When [Cr(C2H8N2)(H2O)4]³⁺(aq) (octahedral, quartet, ligand bound by 2 amine N; ligand, in any protonation state: ethylenediamine) is calculated with B3LYP-D4/C-PCM with no outer waters, the Cr–N(amine) distance is 2.053 angstrom, the shortest Cr–O(water) distance is 2.008 angstrom and the greatest chromium–oxygen bond length to an aqua ligand is 2.031 angstrom.